First-principles data

cubic Tm4IrHg3 (space group Im-3m, #229)
functional: a learned potential, quasi-harmonic to first order, on a structure that the potential relaxed and DFT didn't
average linear thermal expansion coefficient at 300 K (machine-learning potential): 14.8 ppm/K
average coefficient of linear thermal expansion between 300 and 1000 K from a machine-learned interatomic potential: 14.9 ppm/K
average Grüneisen parameter at 300 K from a machine-learning potential: 2.25
MLIP-predicted isochoric thermal pressure coefficient at 300 K: 4.12 MPa/K
a-axis CTE at 300 K (MLIP): 14.8 ppm/K
linear thermal expansion coefficient along the b axis at 300 K from a machine-learned potential: 14.8 ppm/K